{"compound": "θ-TaN(0001), with a full layer of NH in the places of the next N", "system": "Ta atom (in Cl3Ta; bonded to 3 Cl, and to 3 N of the surface) of the adsorbed product of the step N-TaCl4* + H → N-TaCl3* + HCl (earlier: TaCl5 binds at N-H and loses Cl as HCl), coverage 1.12 per nm²", "method": "RPBE ΔSCF on r2SCAN+rVV10 geometries", "remark": "its lab check passed, but had no case like this; an idealized termination; the program warned about the relaxation's electronic state; the slab is probably too thin, so it may be 0.4 eV off; the product may have lower forms; less sure for a transition metal in a compound", "core-level Ta 4f7/2 binding-energy shift (relative to the substrate's own line) [eV]": 0.81}